Formula & System & Functional & Remark & s-projected atomic spin population (PAW sphere) [electrons] & p-electron spin moment of the atom within its PAW sphere [electrons] & d spin density integrated over the atom's PAW sphere [electrons] \\
\hline
low-density a-InGaZnO$_{4}$ (ρ = 5.53 g/cm³) & In atom (neighbours O at 2.10, 2.12, 2.16, 2.20 and 2.25 Å; nearest metal Ga at 2.95 Å; 2.52 Å from the defect) at an O vacancy (charge +1; the missing O was bonded to 2 In and 1 Ga; nearest metals Ga at 1.9 Å, In at 1.9 Å, In at 2.5 Å, Zn at 3.2 Å and In at 3.5 Å) & HSE06 on r²SCAN geometries & a learned potential made the glass; this form is never the stable one in HSE06 & 0.002 & 0.000 & 0.001 \\
a-Ga$_{2}$O$_{3}$ & Ga atom (neighbours O at 1.88, 1.89, 1.90, 2.01 and 2.09 Å; nearest metal Ga at 2.80 Å; 4.26 Å from the defect) at an O vacancy (charge +1; the missing O was bonded to 2 Ga; nearest metals Ga at 1.8 Å, Ga at 1.9 Å, Ga at 2.6 Å, Ga at 3.6 Å and Ga at 3.6 Å) & r²SCAN & a learned potential made the glass; the structure isn't a minimum in HSE06; this form is never the stable one in HSE06 & 0.001 & 0.002 & 0.001 \\
a-InGaZnO (In:Ga:Zn = 1:1:2) & Zn atom (neighbours O at 1.82, 1.91 and 2.13 Å; nearest metal Ga at 2.73 Å; 1.85 Å from the defect) at an O vacancy (charge +1; the missing O was bonded to 1 In and 3 Zn; nearest metals Zn at 1.9 Å, In at 1.9 Å, Zn at 2.3 Å, Zn at 2.5 Å and Zn at 3.5 Å) & r²SCAN & a learned potential made the glass; this form is never the stable one in HSE06 & 0.015 & 0.035 & 0.027 \\
amorphous In-Ga-Zn oxide (In:Ga:Zn = 1:3:2) & Ga atom (neighbours O at 1.82, 1.85, 1.86 and 1.91 Å; nearest metal Zn at 3.13 Å; 4.74 Å from the defect) at an O vacancy holding one H (charge 0; as H on metal; the missing O was bonded to 2 In and 1 Ga; nearest metals In at 1.7 Å, In at 2.0 Å, Ga at 2.2 Å, Zn at 3.4 Å and Zn at 3.5 Å) & HSE06 on r²SCAN geometries & a learned potential made the glass; this form is never the stable one in HSE06 & 0.002 & 0.002 & 0.001 \\